When In2Zn2O5 in P-3m1, #164 (on the lattice of Sc2Zn2O5) is calculated with RS-DDH, the calculated VBM–CBM gap is 2.8 eV. Experimentally, In2Zn2O5 (phase not stated) has a band gap of 2.9 eV (3.6e+20 carriers per cm³). We ran HSE on Ba4ZrTaRu2O12 in R-3m and found that its maximum local spin moment is 1.164 μB. When BaMnSb2O8 in C2/m is calculated with GGA-PBEsol, the calculated VBM–CBM gap is 0.6 eV. When Ge6Se5Te in C2/m, #12 (at 2 GPa) is calculated with WC, the volume per atom is 23 A^3/atom. We ran LDA on HfZr5C3N3 in Cm, #8 (remark: doubtful: it includes the strain energy of another functional's geometry) and found that its formation enthalpy is -1.6 eV/atom. We ran PET-OMat-S (machine-learned potential) on MgNi2Si3 in I4/mmm, #139 and found that its volume per atom is 14 A^3/atom. We ran HSE on Ti9Cd3CN2 in P-3m1, #164 and found that its average DOS within approximately ±0.4 eV of the Fermi level is 0.519 states/eV per atom. When ruthenium tetroxide in C2/c, #15 is calculated with GW (G0W0 from r²SCAN), the calculated minimum direct band gap is 4.904 eV. When BaCo2Si in P63/mmc, #194 (-3.6% biaxial strain in the (0001) plane, other dimensions held) is calculated with PBEsol+DMFT, the largest long-lived d-shell local moment in the paramagnetic state is 0.337 μB, the highest instantaneous on-site magnetic moment of the d electrons is 1.362 μB and the m*/m_band is 1.569. We ran sX-LDA on CsBe4As3 in P4/mmm, #123 and found that its calculated minimum direct band gap is 1.066 eV. When hexagonal cadmium selenide (+6.75% shear strain between [11-20] and [0001]) is calculated with LDA, the me* is 0.05 m_0. As measured, unstrained CdSe (P63mc) has an electron mass of 0.13 m_e (mean value). We ran optB88-vdW on Ag7Al in Fmmm, #69 (remark: doubtful: it includes the strain energy of another functional's geometry) and found that its formation enthalpy is 0.0 eV/atom. When Co5Cu3 in R-3m, #166 (+2.25% biaxial strain in the (0001) plane, other dimensions held) is calculated with PET-OMat-S (machine-learned potential), the elastic strain energy is 14.18 meV per atom and the mean in-plane normal stress in the tension-positive convention is 8.553 GPa. We ran vdW-DF-cx on Li9Mg2CoO3 in P-3m1, #164 and found that its magnetic moment per atom is 0.1 Bohr magnetons per atom. When strontium scandate in C2/m, #12 is calculated with r²SCAN+D3(BJ), the volume per atom is 14 A^3/atom. We ran LDA on C12H12N2O2 in P-1 (at 3 GPa) and found that its volume per atom is 7 A^3/atom. When SnS2O8 in C2/m (at 1 GPa) is calculated with GW (G0W0 from HSE06), the calculated VBM–CBM gap is 6.5 eV. We ran LDA+SOC on MnFe2MgN in P4/mmm, #123 (+2% biaxial strain in the (001) plane) and found that its average DOS within approximately ±0.2 eV of the Fermi level is 0.929 states/eV per atom, its maximum local spin moment is 1.349 μB and its maximum absolute site-resolved orbital moment m_orb is 0.035 μB. When C5H5BrNO4Re in P-1, #2 (at 3 GPa) is calculated with PET-OMat-S+D3(BJ) (machine-learned potential) (remark: without LO-TO splitting), the highest-frequency Γ mode without LO–TO splitting is 3278 cm-1. When RhSnTe in P21/c, #14 (at 1.5 GPa) is calculated with M05-2X, the calculated minimum direct band gap is 2.734 eV. We ran r²SCAN on Nb3CN2 in Immm (+1.5% shear strain between [010] and [001]) and found that its average nearest-neighbor distance ⟨dNN⟩ is 2.172 Å, its minimum first-shell coordination distance d_min of N is 2.211 Å and its maximum distance from N to its first-shell neighbors is 2.286 Å. We ran HSE on Rh5GaP in P4/mmm, #123 and found that its bulk modulus K is 247 GPa. We ran HSE06+D3 on C4H12Cl2PtS2 in P21/c, #14 (at 1.5 GPa) (remark: doubtful: two programs disagree under rVV10) and found that its direction-averaged hole mass mh (harmonic mean) is 8.394 m_0. We ran OFR2 on YLu2Au3 in P4/mmm, #123 (on the lattice of YSc2Au3) and found that its average DOS within approximately ±0.2 eV of the Fermi level is 0.486 states/eV per atom. When CaAgGa3 in I-4m2, #119 is calculated with PET-MAD-S 1.6 (machine-learned potential), the Hill-averaged shear modulus GH is 32.75 GPa, the isotropic Young's modulus in the Voigt–Reuss–Hill (VRH) scheme is 83.82 GPa, the elastic constant C11 is 101.3 GPa, the elastic constant C12 is 35.15 GPa, the elastic constant C13 is 45.24 GPa and the elastic constant C33 is 121.1 GPa. When Al6VCrMn8 in I4/mmm, #139 is calculated with PBEsol+DMFT, the largest long-lived d-shell local moment in the paramagnetic state is 2.079 μB and the highest instantaneous on-site magnetic moment of the d electrons is 2.635 μB. We ran PBEsol+SOC on VCu3 in P63/mmc, #194 and found that its magnetic moment per atom is 0.0 Bohr magnetons per atom. We ran mBEEF on Co9AgCu2 in P-1 and found that its average DOS within approximately ±0.4 eV of the Fermi level is 0.685 states/eV per atom, its near-EF spin polarization is -60.92 % and its maximum local spin moment is 1.881 μB. When VTe3 in Cmcm, #63 is calculated with LDA, the average DOS within approximately ±0.2 eV of the Fermi level is 0.508 states/eV per atom. We ran vdW-DF-cx on MgHf3N4 in Pm-3m, #221 and found that its bulk modulus K is 252 GPa. We ran MACE-MPA-0 (machine-learned potential) on RhAgRu6 in P2/m, #10 and found that its formation enthalpy is 0.2 eV/atom. We ran MACE-MPA-0 (machine-learned potential) on Pb5Se5O in C2/m, #12 (remark: without LO-TO splitting) and found that its highest-frequency Γ mode without LO–TO splitting is 293 cm-1.